PBEsol predicts that a neutral Ba vacancy (12-fold site) in Ba3Tm2O5Cl2 (I4/mmm) (24-atom cell) has a M_tot per cell of 10 μ_B and a maximum spin magnetic moment on a single atom of 1.945 μ_B.
PBEsol+D3(BJ) gives Sb(S) (site 1 of 3) in lithium tetrathiophosphate (Pmn21, No. 31) (1 out of 16) a M_tot per cell of 1 μ_B and a maximum spin magnetic moment on a single atom of 0.287 μ_B.